## cobalt metal (P63/mmc), (0001)[1-100] shear at a constant hydrostatic pressure of 8 GPa, other stress components relaxed, stress and strain relative to the hydrostatic state
PBEsol results
minimum Co–Co distance at maximum stress among atoms that are neighbors in the unstrained crystal: 2.35 Å
length of the longest original Co–Co bond at the stress maximum: 2.59 Å